Simulation summary

| Compound | Space group | Case | Method | Remark | Result |
|---|---|---|---|---|---|
| HfMn2O6 | P-31m, no. 162 | - | r2SCAN+rVV10 | not the ground state | hole eff. mass (directional harmonic avg.) 1.548 mₑ; maximum atom-resolved spin moment 2.601 Bohr magnetons |
| Ta2CSb | P63/mmc, no. 194 | - | mBEEF | - | electronic DOS in a window of about ±0.2 eV centered on the Fermi energy 0.500 states/eV per atom |
| barium selenate | I41/amd, no. 141 | in the unit cell of SrSeO4 | mBEEF | - | calculated E_g 5.06 eV |
| Li2AuCoO4 | Pm, no. 6 | - | PBEsol | - | formation energy per atom -1.04 eV/atom |